formula	case	theory	remark	result
amorphous HfO2 with 6.7 OH per nm²	reaction O-H* + LaCp3 → O-La(C5H5)2* + CpH (LaCp3 = tris(cyclopentadienyl)lanthanum) at a full inhibitor layer of (dimethylamino)trimethylsilane (bound by SiMe3(NMe2) + H* → SiC3H9* + C2H7N; 2.5 per nm²), 1.19 nm² cell	r2SCAN+rVV10	one patch of a glass that a learned potential made	Bader charge of the reacting O atom at the transition state -1.32 e; Bader charge of the reacting H atom at the transition state 0.36 e; Bader charge of the reacting La atom at the transition state 1.89 e; Bader charge of the reacting C atom at the transition state -0.26 e
clean TiN (100) facet	Mo(CO)6 adsorbed on a full inhibitor layer of 3-hexyne (bound by hexyne → C6H9* + ½ H2; 2.8 per nm²), less one molecule per cell,, A = 1.78 nm² per cell	optB88-vdW//r2SCAN+rVV10	not checked against measurements	molecular ΔE_ads (negative for binding) -0.84 eV
amorphous SiO2 after drying, with exposed, strained Si and a free OH coverage of 1.4 per nm²	reaction O-H* + Hf(MeCp)2Me(OMe) → O-Hf(MeCp)2(OMe)* + CH4 (Hf(MeCp)2Me(OMe) = methoxo(methyl)bis(methylcyclopentadienyl)hafnium), A = 1.45 nm², P = 10 Pa	transition-state theory on r2SCAN+rVV10	this method missed its lab check on sticking probabilities; one patch of a glass that a learned potential made; the slab has a lower form; with estimated vibrations	log10 of the site-normalised net rate (s⁻¹) at 150 °C, parallel reactions not considered -8.0; log10 of the site-normalised net rate (s⁻¹) at 250 °C, parallel reactions not considered -4.0; log10 of the site-normalised net rate (s⁻¹) at 350 °C, parallel reactions not considered -3.0; log10 of the site-normalised net rate (s⁻¹) at 450 °C, parallel reactions not considered -3.3
bare W(110)	reaction [C4H9S]* + SiH3(NSi2H6) → NSi2H6* + [C4H9S]SiH3 at a full inhibitor layer of butanethiol (bound by BuSH → C4H9S* + ½ H2; 6.1 per nm²), less one molecule per cell,, 1.48 nm² cell	r2SCAN+rVV10	not checked against measurements; other bonds change too; the reference layer relaxed to a lower form	ΔE_r for forming the adsorbed products from the non-interacting reactants -1.12 eV; net reaction energy with reactants and products at infinite separation -1.56 eV
bare Cu(100) surface	reaction Hf(NMe2)4 → Hf(NMe2)3* + NMe2* (Hf(NMe2)4 = tetrakis(dimethylamido)hafnium) at a full inhibitor layer of aniline (bound by aniline → C6H6N* + ½ H2; 3.9 per nm²), less one molecule per cell,, A = 1.01 nm² per cell	rev-vdW-DF2//r2SCAN+rVV10	not checked against measurements	transition-state level, with the zero of energy at the separated reactants 0.61 eV; activation barrier relative to the adsorbed state 1.54 eV; ΔE_r for forming the adsorbed products from the non-interacting reactants 0.18 eV
bare Ru(0001) surface	bis(ethylcyclopentadienyl)ruthenium adsorbed on a full inhibitor layer of p-toluidine (bound by toluidine → C7H8N* + ½ H2; 1.9 per nm²), less one molecule per cell,, A = 1.57 nm², P = 10 Pa	transition-state theory on optB88-vdW//r2SCAN+rVV10	not checked against measurements; with estimated vibrations	common logarithm of the fraction of sites occupied by the intact molecule at equilibrium at 250 °C, disregarding reactions 0.0